Computed values

formula & symmetry & case & functional & remark & result \\
\hline
W2CuYO8 & P-1 & Co(Cu) center, in the growth that favours it most & r²SCAN with HSE06 band edges & further charges may be stable & formation energy with Fermi level at valence band top (charge +1) 0.27 eV \\
A-site-ordered perovskite LaCu$_{3}$Fe$_{4}$O$_{12}$ & - & calculated at 600 K & r²SCAN+U & - & lattice thermal conductivity 6.4 W/(m K); lattice thermal conductivity in 100 nm grains 4.3 W/(m K); lattice thermal diffusivity 1.7 mm²/s \\